| Compound | System | Theory | Remark | Isotropic Al-27 hyperfine coupling constant of the atom with the largest spin density, charge state +1 [MHz] |
|---|---|---|---|---|
| an O vacancy near the interface of orthorhombic HfO2(100) on amorphous Al2O3 | 5.1 Å into the amorphous Al2O3 from interface 2, at a site bonded to 3 Al | HSE06 | one site in one model; this method missed its lab check | 726.4 |